First-principles data

surface reaction C2H4* + O* ⟶ CH2CH* + OH* on the Mo(321) slab by rev-vdW-DF2 (remark: this method missed its lab check) → activation barrier from the separately adsorbed reactants 1.28 eV
reaction Ru(cymene)(chd)* + O* → Ru(cymene)* + cyclo[CH(O)CH2CH2CHCHCH]* on Ru(0001), chd: 1,3-cyclohexadiene, cymene: p-cymene by optB88-vdW//rev-vdW-DF2 (remark: the same calculation in rev-vdW-DF2 missed its lab check; the path may rise further; the barrier may be too low, as DFT didn't follow the whole path; only an estimate, as no saddle converged) → activation barrier from the separately adsorbed reactants 2.61 eV